Simulation summary

| Formula | Case | Method | Remark | Magnitude of the difference between its faces' vacuum levels [eV] | Change in ionisation energy from the bare film (from the bulk band edge, mean of both faces) [eV] |
|---|---|---|---|---|---|
| M-phase (P21/c) ZrO2 (010) film with 6 layers of metal ions and vacuum on both sides | NH3 adsorbed on both faces, 2 per 27 Å² on each | HSE06 on r2SCAN+rVV10 geometries | not checked against measurements; sensitive to the arrangement of H | 0.01 | -3.35 |